[r²SCAN+rVV10] GaHfAs2F (P-6m2): electronic DOS in a window of about ±0.2 eV centered on the Fermi energy = 0.073 states/eV per atom
[rev-vdW-DF2] CoNiGeSi (Pmc21), -4.5% uniaxial strain along [100], other dimensions held: electronic DOS in a window of about ±0.2 eV centered on the Fermi energy = 0.337 states/eV per atom
[DFT (PBEsol)] δ-Al3Ni2 (P-3m1): electronic DOS in a window of about ±0.2 eV centered on the Fermi energy = 0.266 states/eV per atom, direction-averaged Drude plasma frequency = 5.435 eV, intraband plasma energy for polarisation parallel to the basal plane = 5.814 eV, ħω_p,c = 4.584 eV, direction-averaged ρλ = 13.15 10⁻¹⁶ Ω m², basal-plane ρλ = 11.53 10⁻¹⁶ Ω m²
[DFT (LDA)] hexagonal Ta₃Ni₃GeSi₂ (P-62m), at 12 gigapascals: electronic DOS in a window of about ±0.2 eV centered on the Fermi energy = 0.723 states/eV per atom
[PW91] hexagonal Ag₃Cu₂In (P-6m2), biaxially strained by +1.5% in the (0001) plane (remark: doubtful): electronic DOS in a window of about ±0.2 eV centered on the Fermi energy = 0.258 states/eV per atom, elastic strain energy = 3.944 meV/atom
[DFT (PBE)] monoclinic Na₂Au₂PbGe (Cm), +4.5% equibiaxial strain in (001), other strain components zero: electronic DOS in a window of about ±0.2 eV centered on the Fermi energy = 0.292 states/eV per atom, elastic strain energy = 26.11 meV/atom, ⟨σ_∥⟩ (tension positive) = 3.454 GPa
[LAK] cubic EuO (europium(II) oxide) (Fm-3m), +0.5% strain applied along the [111] axis (remark: doubtful): electronic DOS in a window of about ±0.2 eV centered on the Fermi energy = 0.417 states/eV per atom, spin polarization ratio near the Fermi energy = 90.16 %
[DFT (LDA)] L10 NiCu, +1% strain applied along the [110] axis (remark: doubtful): electronic DOS in a window of about ±0.2 eV centered on the Fermi energy = 1.097 states/eV per atom
[DFT (PBE)] orthorhombic SnGeO₂S₂ (Cmmm), at 8 gigapascals (remark: doubtful): electronic DOS in a window of about ±0.2 eV centered on the Fermi energy = 0.092 states/eV per atom
[DFT (r2SCAN)] MnCoAl2 (P4/mmm) (remark: doubtful): electronic DOS in a window of about ±0.2 eV centered on the Fermi energy = 0.496 states/eV per atom, ⟨v_F⟩ = 3.139 10⁵ m/s, spin polarization ratio near the Fermi energy = -63.90 %, largest local magnetic moment (spin contribution) = 2.507 μ_B
[revPBE+SOC] hexagonal TaMoS₄ (P-6m2), biaxially strained by -1% in the (0001) plane: electronic DOS in a window of about ±0.2 eV centered on the Fermi energy = 0.366 states/eV per atom
[DFT (PBE)] rhombohedral HfWCN (R3m), at 10 gigapascals: electronic DOS in a window of about ±0.2 eV centered on the Fermi energy = 0.301 states/eV per atom, ⟨v_F⟩ = 6.646 10⁵ m/s
[DFT (LDA)] L10 PtZn, biaxially strained by +1% in the (001) plane: electronic DOS in a window of about ±0.2 eV centered on the Fermi energy = 0.203 states/eV per atom, ⟨v_F⟩ = 11.22 10⁵ m/s, elastic strain energy = 0.762 meV/atom
[DFT (PBE)] rhombohedral VNb₃N₄ (R-3m), at 5 gigapascals: electronic DOS in a window of about ±0.2 eV centered on the Fermi energy = 0.571 states/eV per atom
[PW91] orthorhombic Na₄Au₂CS (Amm2) (remark: doubtful): electronic DOS in a window of about ±0.2 eV centered on the Fermi energy = 0.048 states/eV per atom
[DFT (PBEsol)] Ta3Ti2C5 (C2/m), +0.75% uniaxial strain along [010]: electronic DOS in a window of about ±0.2 eV centered on the Fermi energy = 0.299 states/eV per atom, elastic strain energy = 1.071 meV/atom, tension-positive uniaxial stress = 4.977 GPa
[DFT (PBE)] tetragonal KLaCr₂O₆ (P4/mmm): electronic DOS in a window of about ±0.2 eV centered on the Fermi energy = 0.487 states/eV per atom, spin polarization ratio near the Fermi energy = 99.95 %, largest local magnetic moment (spin contribution) = 1.568 μ_B
[WC] orthorhombic Ni₂GeSi (Pmn2₁) (remark: doubtful): electronic DOS in a window of about ±0.2 eV centered on the Fermi energy = 0.316 states/eV per atom
[WC] cubic niobium mononitride: electronic DOS in a window of about ±0.2 eV centered on the Fermi energy = 0.441 states/eV per atom, ⟨v_F⟩ = 8.713 10⁵ m/s
[DFT (LDA)] trigonal B₂NAs (P-3m1): electronic DOS in a window of about ±0.2 eV centered on the Fermi energy = 0.100 states/eV per atom
[DFT (PBEsol)] rhombohedral NbCu (R-3m): electronic DOS in a window of about ±0.2 eV centered on the Fermi energy = 0.836 states/eV per atom, ⟨v_F⟩ = 5.460 10⁵ m/s
[DFT (LDA)] tetragonal Mn₂Cu₃Ni₃ (P-4m2) (remark: doubtful): electronic DOS in a window of about ±0.2 eV centered on the Fermi energy = 0.305 states/eV per atom, spin polarization ratio near the Fermi energy = 39.06 %
[DFT (PBEsol)] tetragonal PtZnSeTe (P4/mmm): electronic DOS in a window of about ±0.2 eV centered on the Fermi energy = 0.331 states/eV per atom, ⟨v_F⟩ = 9.777 10⁵ m/s
[DFT (PBE)] trigonal Ti₂SbAsTe₅ (P3m1): electronic DOS in a window of about ±0.2 eV centered on the Fermi energy = 0.773 states/eV per atom